Task: estimate the DD-r2SCAN result for Rh_Al in sapphire (alumina) (overall spin moment 1 μB when the defect charge is +1, 0 μB when it is 0) (remark: such values missed their lab check).
Answer: full width at half maximum of the emission band at 0 K for electron capture at charge +1 0.73 eV and spectral width of the emission at T = 0 K (h⁺ capture, initial q = 0) 0.71 eV

Task: estimate the DD-RSH-CAM result for Pt_i in beta-silicon nitride (remark: a lower state may be missing; this method missed its lab check on levels).
Answer: ZPL (e⁻ capture at q = +1) 4.25 eV, Franck–Condon shift for electron capture at charge +1 1.39 eV, mean phonon energy of the q → q − 1 electron-capture transition with q = +1 59 meV, classical electron capture barrier for charge state +1 1.48 eV, emission maximum assuming radiative electron capture by a center of charge +1 2.86 eV and full width at half maximum of the emission band at room temperature for electron capture at charge +1 0.75 eV

Task: estimate the rev-vdW-DF2 with HSE06 band edges result for Sc_C in 4H-silicon carbide (at the 2b position with 4 silicon neighbors averaging 1.88 Å away, atoms exchanged with the elements in their pure form) (remark: not converged with the cell's size; not checked against measurements).
Answer: defect formation energy at mid-gap 6.90 eV and favored charge state for the Fermi level at the gap center 1 e

Task: estimate the RPBE ΔSCF on r2SCAN+rVV10 geometries result for a surface Ru atom (bonded to H and 9 Ru, and to N and Si of the adsorbate; 1.1 Å below the adsorbate-free surface's top heavy atom; one of 2 alike) beside reacted trisilylamine (split into H4NSi3 (on O and Ru) and 5 × H (on Ru)) on Ru(0001) slab with an ordered (2×2) overlayer of O adatoms in threefold hcp positions (¼ monolayer) (adsorbed at a surface density of 0.99 × 10¹⁴ per cm²) (remark: its lab check passed, but had no case like this; other products may be lower).
Answer: Fermi-referenced Ru 3d5/2 XPS binding energy calibrated to a single measured peak 279.92 eV and ΔEB(Ru 3d5/2) relative to the substrate line -0.08 eV

Task: estimate the r2SCAN+rVV10 result for Ti-site co-substituted CaTiO3 perovskite (1 Ga + 1 Nb, 8-f.u. cell) (zero-stress geometry in P1, lowest-energy atomic arrangement found, axes chosen so that apc ≤ bpc ≤ cpc) (remark: not checked against measurements; functionals disagree on how polar it is; the cell is polar, so this may be a frozen ferroelectric's response; includes local shifts around the defects).
Answer: ionic contribution to the polarization based on formal charges 3.5 μC/cm²

Q: What does rev-vdW-DF2 give for the CH2CHC/CoSi(100) adsorption system (Co/Si-terminated, 9.4 SiCl/nm² preadsorbed) (periodic surface cell of 1.17 square nanometres) (remark: this method missed its lab check on clean surfaces; the layer rearranges into a higher form than its reference, and a lower one may exist)?
A: The formation energy relative to CH4(g) and H2(g) is 6.17 eV and the coverage-induced change in adsorption energy from the clean surface (positive if weaker) is 2.97 eV.

Task: estimate the PBEsol on HSE06 geometries result for C on Si's site next to P on Si's site in alpha-quartz SiO2 [P3221] (charge 0, spin 1/2, about C1 symmetry, nucleus: O with 2 Si at 1.60 Å, 2.89 Å from the atom with the most spin) (remark: this charge is never the stable one).
Answer: ¹⁷O A_iso -24.0 MHz, ¹⁷O anisotropic HFCC A_aniso (A∥ = A_iso + 2A_aniso) -2.77 MHz, oxygen-17 quadrupole coupling constant (QCC) -5.25 MHz and net spin within the atom's Voronoi cell 0.030 electrons

Task: estimate the HSE06 ΔSCF on r2SCAN+rVV10 geometries result for a C atom (in C9H24HfN3; bonded to 3 H and C; one of 3 alike) of the adsorbed product of the step Si-H* + Hf(NEtMe)4 → Si-Hf(NEtMe)3* + HNEtMe on H-terminated Si0.5Ge0.5(100)-(2×1) (one H per dimer atom) (adsorbed at a surface density of 0.82 × 10¹⁴ per cm²) (remark: not checked against measurements; one random arrangement of the alloy; the product may have lower forms).
Answer: BE(C 1s) − BE(C 1s of C bonded to 3 H and one C in Hf(NEtMe)4 gas) -0.26 eV

Q: What does r2SCAN-D4//ωB97X-D3(BJ) give for SeBr⁺ formation from gas-phase SeOBr (e⁻ + SeOBr → SeBr⁺ + O + 2e⁻) (remark: not checked against measurements)?
A: The thermodynamic threshold energy at 0 K is 13.14 eV.

Task: estimate the PBEsol + Boltzmann transport with a constant relaxation time result for K [Cmcm] (r2SCAN structure, axes a < b < c) (remark: the same calculation in r2SCAN missed its lab check on Hall coefficients for a constant mean free path; in the main functional it relaxed into a higher symmetry).
Answer: low-field ordinary Hall constant at 295 K for a field applied along the a direction (positive if hole-like) -4.87 ×10⁻¹⁰ m³/C, weak-field ordinary Hall coefficient at 295 K with the magnetic field along the b axis -4.86 ×10⁻¹⁰ m³/C, normal Hall coefficient at 295 K in a weak magnetic field parallel to c (negative for n-type conduction) -4.79 ×10⁻¹⁰ m³/C and directionally averaged low-field Hall coefficient R0 at T = 295 K -4.84 ×10⁻¹⁰ m³/C

Q: What does r2SCAN-D4//ωB97X-D3(BJ) give for the gas-phase dissociative ionization e⁻ + B(NHMe)3 → B(NHMe)2 + NHMe⁺ (rearranged) + 2 e⁻ (remark: not checked against measurements)?
A: The thermodynamic threshold energy at 0 K is 10.87 eV.

Q: What does r²SCAN give for an In atom (bonded to 4 O at 2.02 to 2.11 Å) in amorphous In-Ga-Zn-O (In:Ga:Zn = 3:1:1) (defect-free, melt-quenched sample 3) (remark: such values missed their lab check, which had only other elements; a learned potential made the glass)?
A: The C_Q (e²qQ/h) of ¹¹⁵In is 221 MHz and the asymmetry parameter of the nuclear quadrupole interaction is 0.43.